Computed values

CaSc2Au4In in R-3m | r²SCAN | ε_2^inter(0.5 eV): 82 | ε_2^inter(0.75 eV): 79 | ε_2^inter(1 eV): 51 | ε_2^inter(1.25 eV): 31 | ε_2^inter(1.5 eV): 20 | ε_2^inter(2 eV): 15
RbBe2PH2 in #63 | r2SCAN shifted to the HSE06 gap | static index of refraction (electronic only): 2.05 | optical dielectric constant: 4.19 | n(589 nm): 2.13 | birefringence in the long-wavelength limit: 0.089 | 589 nm birefringence: 0.109 | Abbe value: 18
Ag2Ga5Al4 in #12 | r²SCAN | lightness in the CIE L*a*b* color space: 95 | colour parameter a*: 0.00 | b* value: 0.00 | C* (CIELAB color): 0.00
DyRuB2 in #62 | r²SCAN | ε_2^inter(0.5 eV): 42 | ε_2^inter(0.75 eV): 23 | ε_2^inter(1 eV): 18 | ε_2^inter(1.25 eV): 19 | ε_2^inter(1.5 eV): 24 | ε_2^inter(2 eV): 23